{"formula": "LaFeAl₄Ge₂", "sg": "R3̄m", "xc": "LDA", "remark": "doubtful: it includes the strain energy of another functional's geometry", "formation energy [eV per atom]": -0.4}
{"formula": "Ca₂IrNiO₆", "sg": "I4/m", "xc": "PBEsol", "formation energy [eV per atom]": -1.7}